decomposition of adsorbed CHCCHCC to adsorbed CHCC and adsorbed CHC on Al/Co-terminated CoAl(110) | r2SCAN+rVV10//rev-vdW-DF2 (remark: the same calculation in rev-vdW-DF2 missed its lab check; the slab's lower magnetic state isn't used) | activation barrier from the adsorbed reactant 1.66 eV
loss of one H atom from adsorbed CH3NH to the surface, forming CH3N* and H*, on Al-terminated CuAl2(001) (θ phase) | rev-vdW-DF2 (remark: this method missed its lab check) | activation barrier from the adsorbed reactant 1.15 eV
the reaction CHCHC* → CHC* + CH* on Co(0001) | RPBE//rev-vdW-DF2 (remark: the barrier may be too low, as DFT didn't follow the whole path) | activation barrier from the adsorbed reactant 0.91 eV
formation of SiCl2SiCl3* and Cl* from Si2Cl6* on the Ni/Si-terminated NiSi(111) slab at an initial coverage of 2.6 Si* per nm², 1.16 nm² cell | optB88-vdW//rev-vdW-DF2 (remark: the same calculation in rev-vdW-DF2 missed its lab check on clean surfaces' barriers) | activation barrier from the adsorbed reactant 0.41 eV | reverse activation barrier from the separately adsorbed products 1.33 eV | energy of the transition state relative to the gas-phase reactant -0.29 eV
NiSi2(111) surface reaction SiHN(C(CH3)(NCH(CH3)2))(CH(CH3)2) → iPr-amd + SiH (Si termination, all species adsorbed), iPr-amd: N,N'-diisopropylacetamidinate | rev-vdW-DF2 (remark: this method missed its lab check; the saddle has no imaginary mode on a rigid slab; the saddle is mainly another motion than the bond's breaking) | activation barrier from the adsorbed reactant 0.73 eV
the reaction RuO3* → RuO2* + O* on Ru(0001) precovered with 5.9 N per nm², 1.02 nm² cell | rev-vdW-DF2 (remark: this method missed its lab check on clean surfaces' barriers) | activation barrier from the adsorbed reactant 0.19 eV | reverse activation barrier from the separately adsorbed products 0.57 eV | energy of the transition state less that on the clean surface, both relative to the gas 1.23 eV
bond scission in Al(C2H5)3* to give Al(C2H5)2* and C2H5* on Al-terminated RuAl(100) with a pre-existing O adlayer of 15.8 atoms per nm², 1.07 nm² cell | rev-vdW-DF2 (remark: this method missed its lab check on clean surfaces' barriers; the surface itself rearranges; an adsorbed state may be short-lived; it may split as it lands; may include a further rebuilding of the surface) | activation barrier from the adsorbed reactant 0.11 eV
MoOBr2(a) → MoBr2(a) + O(a) on the Mo(321) facet | r2SCAN+rVV10//rev-vdW-DF2 (remark: the same calculation in rev-vdW-DF2 missed its lab check; a pose with a barely broken bond is lower; further bonds break past the saddle) | activation barrier from the adsorbed reactant 0.23 eV
Ir(CH2CHCH2)(CO)2 dissociation into Ir(CO)2 and CH2CHCH2 on the Si-terminated (011) surface of IrSi (lattice axes b < a < c) | RPBE//rev-vdW-DF2 (remark: the top lies below the separated reactants or products) | activation barrier from the adsorbed reactant -0.03 eV
Mo(NH)I3* dissociation to Mo(NH)I2* and I* on the Mo/N termination of β-Mo2N(001) | optB88-vdW//rev-vdW-DF2 (remark: the same calculation in rev-vdW-DF2 missed its lab check; the program warned about an electronic state) | activation barrier from the adsorbed reactant 0.01 eV
*(CH3)3CN → *CH3C(CH2)(CH3)N + *H on t-WSi2(112) (tetragonal phase, Si-terminated) | optB88-vdW//rev-vdW-DF2 (remark: the same calculation in rev-vdW-DF2 missed its lab check) | activation barrier from the adsorbed reactant 1.67 eV
reaction TaH2(Cp)* → TaH(Cp)* + H* on Si-terminated TaSi2(10-12) | RPBE//rev-vdW-DF2 (remark: the surface itself rearranges) | activation barrier from the adsorbed reactant 0.11 eV
the reaction Mo(OH)* → Mo* + OH* on Si-terminated hexagonal MoSi2(10-11) | optB88-vdW//rev-vdW-DF2 (remark: the same calculation in rev-vdW-DF2 missed its lab check; the saddle has no imaginary mode on a rigid slab) | activation barrier from the adsorbed reactant 0.62 eV
reaction Ti(N(CH3)2)3(NH3)(Cp)* → Ti(N(CH3)2)2(NH3)(Cp)* + N(CH3)2* on N/Ti-terminated TiN(100) | rev-vdW-DF2 (remark: this method missed its lab check; only an estimate, as no saddle converged) | activation barrier from the adsorbed reactant 1.39 eV
dissociation step *Si2 → 2 *Si on the (110) facet of RhAl terminated by both Al and Rh | rev-vdW-DF2 (remark: this method missed its lab check; an adsorbate's atoms are at most weakly bonded to each other) | activation barrier from the adsorbed reactant 0.05 eV
elementary step *CH3C(O)2CHC(CH3)O → *acac + *O over Rh(111), acac: acetylacetonate | RPBE//rev-vdW-DF2 | activation barrier from the adsorbed reactant 0.32 eV
dissociation of adsorbed CH3NCH2CHN(CH2)CH3 into adsorbed CH3N(CH2)CHCHNCH3 and H on the Co/Si-terminated CoSi(100) surface | r2SCAN+rVV10//rev-vdW-DF2 (remark: the same calculation in rev-vdW-DF2 missed its lab check; the slab's lower magnetic state isn't used) | activation barrier from the adsorbed reactant 1.14 eV
surface reaction cyclo[CH2CHCHCH2CHCHCHCH](ads) → cyclo[CH2CHCHCHCHCHCHCH](ads) + H(ads) on Cu(111) | rev-vdW-DF2 (remark: this method missed its lab check) | activation barrier from the adsorbed reactant 0.74 eV | energy of the transition state relative to the gas-phase reactant -0.07 eV
SiICH3 dissociation into CH3 and SiI on the Si-terminated (011) surface of PtSi (lattice axes b < a < c) | RPBE//rev-vdW-DF2 | activation barrier from the adsorbed reactant 1.12 eV
reaction TiCpCl* → TiCl* + (Cp)* on Si-terminated C49-TiSi2(021) (axes a < c < b) | rev-vdW-DF2 (remark: this method missed its lab check; the surface itself rearranges; the barrier may be far too high, as the path may not begin at the reactant's lowest pose; DFT didn't follow the whole path) | activation barrier from the adsorbed reactant 1.42 eV
reaction CH3NH* → CH3N* + H* on Si-terminated ZrSi2(021) (axes c < a < b) | optB88-vdW//rev-vdW-DF2 (remark: the same calculation in rev-vdW-DF2 missed its lab check) | activation barrier from the adsorbed reactant 1.26 eV
reaction HfCp(NH)* → HfCpN* + H* on Hf/N-terminated HfN(100) | optB88-vdW//rev-vdW-DF2 (remark: the same calculation in rev-vdW-DF2 missed its lab check; the program warned about an electronic state; the barrier may be too low, as DFT didn't follow the whole path) | activation barrier from the adsorbed reactant 1.04 eV
the reaction CH2CHCH* → CHCHCH* + H* on Co/Si-terminated CoSi2(110) | rev-vdW-DF2 (remark: this method missed its lab check) | activation barrier from the adsorbed reactant 0.89 eV
the reaction Ti(CH3CH(CH2)CH3)(CH3)Cl2* → Ti(CH3)Cl2* + CH3CH(CH2)CH3* on Al-terminated Al3Ti(110) | RPBE//rev-vdW-DF2 | activation barrier from the adsorbed reactant 0.43 eV